DFT results

[PBE] Fe3CoB4 (Pm): largest site-resolved magnetic moment = 1.40 μB, magnetization = 0.00 T, abs(P(E_F)) = 0.0 %, energy of the lowest non-ferromagnetic order relative to the ferromagnetic state = -6 meV per magnetic atom
[r²SCAN] orthorhombic NbFe6Al6 (Immm): formation enthalpy = -0.27 eV atom⁻¹
[r2SCAN+U] rhombohedral MnWMoO7 (R3): crystal density = 3.73 g cm⁻³, ΔE vs. competing phases = 73 meV atom⁻¹
[PBE+TS] triclinic hexachlorobenzene (P-1), scheme: TS, parts: molecules: volume in PBE+TS = 19.92 Å³ per atom, lattice energy in PBE+TS = 92.5 kJ/mol
[HSE06] trigonal Zr2Se3S (P-3m1): calculated direct gap E_g^dir = 1.25 eV
[r²SCAN] cubic Np2Ni21B6 (Fm-3m): formation enthalpy = -0.28 eV atom⁻¹
[r²SCAN] hexagonal Zr6FeSn2 (P-62m): largest site-resolved magnetic moment = 1.81 μB, magnetization = 0.00 T, abs(P(E_F)) = 0.0 %, energy of the lowest non-ferromagnetic order relative to the ferromagnetic state = -5.7 meV per magnetic atom
[r2SCAN+U] tetragonal iron trifluoride (I4/mcm): largest site-resolved magnetic moment = 4.08 μB, magnetization = 0.00 T, energy of the lowest non-ferromagnetic order relative to the ferromagnetic state = -162 meV per magnetic atom [measured: FeF3 (R-3c): saturation magnetisation = 0.004 T (300 K, weak ferromagnetic moment); FeF3 (pyrochlore, Fd-3m): ordered moment = 3.32 μB (for Fe, neutron diffraction)]
[HSEsol] cubic Rb2AgRhCl6 (Fm-3m): calculated bandgap = 2.23 eV
[r²SCAN] Cs5(N3)Se2 (I4/mcm): formation enthalpy = -0.77 eV atom⁻¹
[LAK] hexagonal Na5Al2P (P-6m2): cell volume per atom = 22.8 Å³ per atom
[DD-r2SCANH with spin-orbit coupling] hexagonal silver trifluoride (P6122): lowest direct band-to-band transition energy minus band gap in DD-r2SCANH = 0.23 eV